DFT results

Within r²SCAN+rVV10 shifted to the HSE06 gap, K2CuSb (Cmcm, no. 63) is found to have a computed absorption threshold measured from the band-gap energy of 0.47 eV, a direct-transition absorption onset at α = 10 × 10⁴ cm⁻¹ of 2.53 eV, a direct-transition absorption coefficient α(589 nm) of 0.52 per μm and an ideal solar cell efficiency for a 0.5 μm thick absorber with direct absorption only of 15.3 %. Within r2SCAN, La2Pd3AlGe4 (P-4m2, no. 115) is found to have a ρλ along the worst axis of 39.0 ×10⁻¹⁶ Ω m². La2RuIn8 (P4/mmm) was studied in r2SCAN, where its shortest Ru–In distance equals 2.77 angstrom, its minimum In–In interatomic distance equals 2.91 angstrom and its shortest La–In distance equals 3.33 angstrom. Sr2Pd3PtGa4 (P-4m2, no. 115) was studied in r2SCAN, where its shear modulus μ equals 16.7 GPa, its Young's modulus equals 47.3 GPa, its Poisson's ratio (μ) equals 0.41, its mass density equals 8.08 g/cm3, its bulk modulus of elasticity equals 89.9 GPa and its universal anisotropy index (5G_V/GR + KV/KR − 6) equals 6.0. Within r2SCAN, NdMn6Ge6 (P6/mmm, no. 191) is found to have an average Nd Bader charge of 1.41 e, an average Mn Bader charge of 0.28 e and an average Ge Bader charge of -0.51 e. Sr3LaMn2W2O12 (P2_1, no. 4) was studied in r²SCAN+U shifted to the HSE06 gap, where its n(0) equals 2.24, its high-frequency relative permittivity equals 5.00, its 589 nm refractive index equals 2.40, its birefringence in the long-wavelength limit equals 0.042, its 589 nm birefringence equals 0.122 and its direct-transition absorption onset at α = 1 × 10⁴ cm⁻¹ equals 2.03 eV. Within r2SCAN, K2PaSbO6 (P4/mmm, no. 123) is found to have an electric field gradient Vzz at Sb of 14.4 ×10²¹ V/m², a (Vxx − Vyy)/Vzz at the Sb site of 0.00, an unsigned quadrupole coupling constant (QCC) of Sb of 189 MHz and a highest NQR transition frequency for Sb of 56.8 MHz. TlZnSbCl6 (P312, no. 149) was studied in r²SCAN+rVV10, where its electric field gradient Vzz at Sb equals 0.79 ×10²¹ V/m², its (Vxx − Vyy)/Vzz at the Sb site equals 0.00, its unsigned quadrupole coupling constant (QCC) of Sb equals 10.4 MHz, its highest NQR transition frequency for Sb equals 3.12 MHz, its electric field gradient Vzz at Cl equals -9.65 ×10²¹ V/m² and its (Vxx − Vyy)/Vzz at the Cl site equals 0.55. Na6AgCl8 (Fm-3m) was studied in r2SCAN, where its atomic volume equals 23 Å³ per atom. Within r2SCAN, CuAgZnGa (F-43m, no. 216) is found to have an average Cu Bader charge of -0.13 e, an average Ag Bader charge of -0.36 e, an average Zn Bader charge of 0.31 e and an average Ga Bader charge of 0.17 e. The 119Sn Mössbauer spectrum of Ba2PdGa3Sn4 (P-4m2, no. 115) was studied in r2SCAN, where its average isomer shift relative to CaSnO3 or SnO2 equals 2.18 mm/s. C10H11BrN3O3Re (P-1, no. 2) was studied in r²SCAN+rVV10, where its effective mass of holes in a direction inclined at 16° to [111] equals 10 m_e, its effective mass of holes in a direction inclined at 20° to [1−1−1] equals 14 m_e and its effective mass of holes in a direction inclined at 23° to [01−1] equals 30 m_e.